First-principles data

Crystal & Symmetry & System & Functional & Remark & Result \\
\hline
4H-SiC & - & Cu replacing C (Cu_C), 4H polytype, quasi-cubic (k) C site, charge +3, Cu relaxed off the site & PBEsol & from a small supercell, whose images affect the defect strongly & on-site force constant of Cu along the softest direction 6.1 eV/Å²; middle eigenvalue of the on-site force-constant matrix of Cu 6.1 eV/Å²; Cu self-force constant along the stiffest principal axis 11.2 eV/Å² \\
C & Fd-3m & Cu on C's site, charge -1, 2 unpaired electrons & HSE06 & rough, as its spin state depends on the k-points & on-site force constant of Cu along the softest direction 28.9 eV/Å²; middle eigenvalue of the on-site force-constant matrix of Cu 29.9 eV/Å²; Cu self-force constant along the stiffest principal axis 42.8 eV/Å² \\
Si & - & Cu interstitial defect (Cu_i), charge +1 & HSE06 & - & isotropic on-site force constant of Cu 2.8 eV/Å² \\
β-Ga2O3 & - & Cu interstitial defect (Cu_i), charge +1 & HSE06 & - & on-site force constant of Cu along the softest direction 2.1 eV/Å²; middle eigenvalue of the on-site force-constant matrix of Cu 6.6 eV/Å²; Cu self-force constant along the stiffest principal axis 36.9 eV/Å² \\
GaP & - & Cu replacing Ga (Cu_Ga), charge -2 & PBEsol & - & isotropic on-site force constant of Cu 7.4 eV/Å² \\
bixbyite In2O3 & Ia-3 & Cu replacing In (Cu_In), S6-symmetric In site, charge +2 & r2SCAN & sensitive to a small gap between the defect's levels & on-site force constant of Cu along the softest direction 19.8 eV/Å²; middle eigenvalue of the on-site force-constant matrix of Cu 22.3 eV/Å²; Cu self-force constant along the stiffest principal axis 22.3 eV/Å² \\
MgO & - & Cu interstitial defect (Cu_i), charge +1 & PBEsol & rough, as an atom is too loosely held to be harmonic & isotropic on-site force constant of Cu 14.8 eV/Å² \\
cubic BAs & - & Cu interstitial defect (Cu_i), charge +1 & HSE06 & - & isotropic on-site force constant of Cu 7.1 eV/Å² \\
GaN & - & Cu interstitial defect (Cu_i), charge +1 & HSE06 & - & on-site force constant of Cu along the softest direction 6.8 eV/Å²; middle eigenvalue of the on-site force-constant matrix of Cu 12.0 eV/Å²; Cu self-force constant along the stiffest principal axis 12.0 eV/Å² \\
GaAs & - & Cu interstitial defect (Cu_i), charge +1 & PBEsol & rough, as an atom is too loosely held to be harmonic; rough, as it relaxed to another structure than r2SCAN's; that move may be an artifact of one k-point & isotropic on-site force constant of Cu 2.0 eV/Å² \\
ZnO & - & Cu interstitial defect (Cu_i), charge +1 & r2SCAN & - & on-site force constant of Cu along the softest direction 2.3 eV/Å²; middle eigenvalue of the on-site force-constant matrix of Cu 10.6 eV/Å²; Cu self-force constant along the stiffest principal axis 33.8 eV/Å² \\